{"compound": "reaction CpH* → (Cp)* + H* on Al-terminated θ-CuAl2(001)", "method": "harmonic transition-state theory on RPBE//rev-vdW-DF2", "base-10 logarithm of the forward reaction rate constant in s⁻¹ at 200 °C": 4.1, "base-10 logarithm of the forward reaction rate constant in s⁻¹ at 300 °C": 5.7, "base-10 logarithm of the forward reaction rate constant in s⁻¹ at 400 °C": 6.9, "log10 of the reverse reaction rate per site in s⁻¹ at unit coverages and 300 °C": 6.0, "log₁₀ of the surface reaction probability per collision from the gas phase at 300 °C": -7.2}
{"compound": "reaction Ti(N(CH3)2)2(C2H4)Cl* → Ti(N(CH3)2)2Cl* + C2H4* on Al-terminated Al3Ti(110)", "method": "harmonic transition-state theory on optB88-vdW//rev-vdW-DF2", "remark": "the same calculation in rev-vdW-DF2 missed its lab check on barriers; DFT didn't follow the whole path", "base-10 logarithm of the forward reaction rate constant in s⁻¹ at 200 °C": 6.7, "base-10 logarithm of the forward reaction rate constant in s⁻¹ at 300 °C": 7.8, "base-10 logarithm of the forward reaction rate constant in s⁻¹ at 400 °C": 8.6, "log10 of the reverse reaction rate per site in s⁻¹ at unit coverages and 300 °C": 4.9}
{"compound": "decomposition of chemisorbed or physisorbed CH2CHN to surface-bound CHCHN and H on Al/Ni-terminated NiAl(110)", "method": "harmonic transition-state theory on rev-vdW-DF2", "remark": "this method missed its lab check on barriers", "base-10 logarithm of the forward reaction rate constant in s⁻¹ at 200 °C": 6.2, "base-10 logarithm of the forward reaction rate constant in s⁻¹ at 300 °C": 7.4, "base-10 logarithm of the forward reaction rate constant in s⁻¹ at 400 °C": 8.3, "log10 of the reverse reaction rate per site in s⁻¹ at unit coverages and 300 °C": 8.4}
{"compound": "reaction Ru(C6H6)(chd)* + O* → Ru(cyclo[CCHCHCHCHCH])(chd)* + OH* on Ru(0001)", "system": "chd: 1,3-cyclohexadiene", "method": "harmonic transition-state theory on RPBE//rev-vdW-DF2", "log10 of the forward rate constant in s⁻¹ at 200 °C, per site at unit coverages": -1.8, "log10 of the forward rate constant in s⁻¹ at 300 °C, per site at unit coverages": 0.8, "log10 of the forward rate constant in s⁻¹ at 400 °C, per site at unit coverages": 2.6, "log10 of the reverse reaction rate per site in s⁻¹ at unit coverages and 300 °C": -8.9}
{"compound": "surface reaction MoH(CO)3_ads → MoH(CO)2_ads + CO_ads over Mo(110)", "method": "harmonic transition-state theory on rev-vdW-DF2", "remark": "this method missed its lab check on barriers", "base-10 logarithm of the forward reaction rate constant in s⁻¹ at 200 °C": 10.5, "base-10 logarithm of the forward reaction rate constant in s⁻¹ at 300 °C": 10.9, "base-10 logarithm of the forward reaction rate constant in s⁻¹ at 400 °C": 11.1, "log10 of the reverse reaction rate per site in s⁻¹ at unit coverages and 300 °C": 9.0}
{"compound": "CH3CH(CH3)NCHCNC(CH2)CH3* → CH3CH(CH2)NCHCNC(CH2)CH3* + H* step on the Ni-terminated δ-Ni2Si(100) slab (axes b < a < c)", "method": "harmonic transition-state theory on rev-vdW-DF2", "remark": "this method missed its lab check on barriers", "base-10 logarithm of the forward reaction rate constant in s⁻¹ at 200 °C": 4.2, "base-10 logarithm of the forward reaction rate constant in s⁻¹ at 300 °C": 5.4, "base-10 logarithm of the forward reaction rate constant in s⁻¹ at 400 °C": 6.4, "log10 of the reverse reaction rate per site in s⁻¹ at unit coverages and 300 °C": 9.1}
{"compound": "reaction Zn(iPr-amd)(C2H5)* → Zn(C2H5)* + iPr-amd* on Co(0001)", "system": "iPr-amd: N,N'-diisopropylacetamidinate", "method": "harmonic transition-state theory on optB88-vdW//rev-vdW-DF2", "remark": "the same calculation in rev-vdW-DF2 missed its lab check on barriers", "base-10 logarithm of the forward reaction rate constant in s⁻¹ at 200 °C": 10.4, "base-10 logarithm of the forward reaction rate constant in s⁻¹ at 300 °C": 10.7, "base-10 logarithm of the forward reaction rate constant in s⁻¹ at 400 °C": 10.8, "log10 of the reverse reaction rate per site in s⁻¹ at unit coverages and 300 °C": 7.0, "log₁₀ of the surface reaction probability per collision from the gas phase at 300 °C": 0.0}
{"compound": "the reaction Mo(N(CH3)2)2(NH2)* + H* → Mo(N(CH3)2)(NH2)* + HN(CH3)2* on Mo/N-terminated β-Mo2N(001)", "method": "harmonic transition-state theory on RPBE//rev-vdW-DF2", "remark": "the saddle is only one stage's, and another may be higher; DFT didn't follow the whole path", "log10 of the forward rate constant in s⁻¹ at 200 °C, per site at unit coverages": -3.7, "log10 of the forward rate constant in s⁻¹ at 300 °C, per site at unit coverages": -0.7, "log10 of the forward rate constant in s⁻¹ at 400 °C, per site at unit coverages": 1.3, "log10 of the reverse reaction rate per site in s⁻¹ at unit coverages and 300 °C": 2.3}
{"compound": "SiCl3(ads) → SiCl2(ads) + Cl(ads) on the Cu(111) surface", "method": "harmonic transition-state theory on RPBE//rev-vdW-DF2", "base-10 logarithm of the forward reaction rate constant in s⁻¹ at 200 °C": 9.0, "base-10 logarithm of the forward reaction rate constant in s⁻¹ at 300 °C": 9.7, "base-10 logarithm of the forward reaction rate constant in s⁻¹ at 400 °C": 10.2, "log10 of the reverse reaction rate per site in s⁻¹ at unit coverages and 300 °C": 9.9}
{"compound": "the reaction HI* + O* → OH* + I* on Al/Sc-terminated Al3Sc(111)", "method": "harmonic transition-state theory on RPBE//rev-vdW-DF2", "log10 of the forward rate constant in s⁻¹ at 200 °C, per site at unit coverages": 9.8, "log10 of the forward rate constant in s⁻¹ at 300 °C, per site at unit coverages": 10.1, "log10 of the forward rate constant in s⁻¹ at 400 °C, per site at unit coverages": 10.4, "log10 of the reverse reaction rate per site in s⁻¹ at unit coverages and 300 °C": 5.7}
{"compound": "reaction CO* → C* + O* on Rh(111) precovered with 4.0 CHC per nm²", "system": "1.01 nm² surface supercell", "method": "harmonic transition-state theory on rev-vdW-DF2", "remark": "this method missed its lab check on clean surfaces' barriers; the surface itself rearranges; the barrier may be too high, as the path starts above the reactants' lowest state; the layer rearranges into a higher form than its reference, and a lower one may exist", "base-10 logarithm of the forward reaction rate constant in s⁻¹ at 200 °C": -25.4, "base-10 logarithm of the forward reaction rate constant in s⁻¹ at 300 °C": -18.8, "base-10 logarithm of the forward reaction rate constant in s⁻¹ at 400 °C": -14.2}
{"compound": "the reaction Ti(N(CH3)2)(Cp)* → Ti(Cp)* + N(CH3)2* on Si-terminated C49-TiSi2(021) (axes a < c < b)", "method": "harmonic transition-state theory on r2SCAN+rVV10//rev-vdW-DF2", "remark": "the same calculation in rev-vdW-DF2 missed its lab check on barriers; no saddle was found on the path", "base-10 logarithm of the forward reaction rate constant in s⁻¹ at 200 °C": 12.9, "base-10 logarithm of the forward reaction rate constant in s⁻¹ at 300 °C": 13.1, "base-10 logarithm of the forward reaction rate constant in s⁻¹ at 400 °C": 13.1, "log10 of the reverse reaction rate per site in s⁻¹ at unit coverages and 300 °C": 5.1}
{"compound": "decomposition of chemisorbed or physisorbed Ti(NH2)Br3 to surface-bound Ti(NH2)Br2 and Br on N/Ti-terminated TiN(100)", "method": "harmonic transition-state theory on RPBE//rev-vdW-DF2", "base-10 logarithm of the forward reaction rate constant in s⁻¹ at 200 °C": 4.4, "base-10 logarithm of the forward reaction rate constant in s⁻¹ at 300 °C": 6.0, "base-10 logarithm of the forward reaction rate constant in s⁻¹ at 400 °C": 7.0, "log10 of the reverse reaction rate per site in s⁻¹ at unit coverages and 300 °C": 10.0}
{"compound": "the reaction Ir(EtCp)(chd)* + O* → Ir(cyclo[CH2CHCHCHCHCH])(EtCp)* + OH* on Ir(111)", "system": "chd: 1,3-cyclohexadiene", "method": "harmonic transition-state theory on r2SCAN+rVV10//rev-vdW-DF2", "remark": "the same calculation in rev-vdW-DF2 missed its lab check on barriers", "log10 of the forward rate constant in s⁻¹ at 200 °C, per site at unit coverages": -1.4, "log10 of the forward rate constant in s⁻¹ at 300 °C, per site at unit coverages": 1.4, "log10 of the forward rate constant in s⁻¹ at 400 °C, per site at unit coverages": 3.3, "log10 of the reverse reaction rate per site in s⁻¹ at unit coverages and 300 °C": -21.1}
{"compound": "the reaction SiH3CH3* → CH3* + SiH3* on Si-terminated CoSi2(111)", "method": "harmonic transition-state theory on RPBE//rev-vdW-DF2", "remark": "the reactant is unbound in this method, so this means little", "base-10 logarithm of the forward reaction rate constant in s⁻¹ at 200 °C": -8.9, "base-10 logarithm of the forward reaction rate constant in s⁻¹ at 300 °C": -5.4, "base-10 logarithm of the forward reaction rate constant in s⁻¹ at 400 °C": -2.8}
{"compound": "the reaction Al(Me-amd)Cl* → Al(Me-amd)* + Cl* on Al/Rh-terminated RhAl(110)", "system": "Me-amd: N,N'-dimethylacetamidinate", "method": "harmonic transition-state theory on RPBE//rev-vdW-DF2", "base-10 logarithm of the forward reaction rate constant in s⁻¹ at 200 °C": 13.0, "base-10 logarithm of the forward reaction rate constant in s⁻¹ at 300 °C": 13.1, "base-10 logarithm of the forward reaction rate constant in s⁻¹ at 400 °C": 13.1, "log10 of the reverse reaction rate per site in s⁻¹ at unit coverages and 300 °C": 10.1}